First-principles data

Calculations on AgCu2TaSe4 (P-42m) with r²SCAN with spin–orbit coupling yield a σ/τ (undoped, 900 K) of 0.00028 ×10¹⁸ per Ω m s.
With HSE06 with spin–orbit coupling, we obtain for AuGeP (No. 5) a σ/τ (undoped, best-conducting axis, 300 K) of 4.3e-05 ×10¹⁸ per Ω m s, a σ/τ (undoped, best-conducting axis, 600 K) of 0.037 ×10¹⁸ per Ω m s, a σ/τ (undoped, best-conducting axis, 900 K) of 0.50 ×10¹⁸ per Ω m s, a second-largest eigenvalue of the σ/τ tensor at zero doping and 300 K of 1.6e-05 ×10¹⁸ per Ω m s, a second-largest eigenvalue of the σ/τ tensor at zero doping and 600 K of 0.015 ×10¹⁸ per Ω m s and a second-largest eigenvalue of the σ/τ tensor at zero doping and 900 K of 0.21 ×10¹⁸ per Ω m s.